wurtzite AlN in P63mc, Ca on Al's site next to a vacancy of N, charge -1, spin 1/2, about C1 symmetry, nucleus: Al with 3 N at 1.88 to 1.92 Å, with the most spin by DD-PBE0 on HSE06 geometries (remark: the isotropic part lacks core polarization) → ²⁷Al isotropic hyperfine coupling constant 376 MHz, ²⁷Al dipolar hyperfine coupling b (A∥ = a_iso + 2b) 26.5 MHz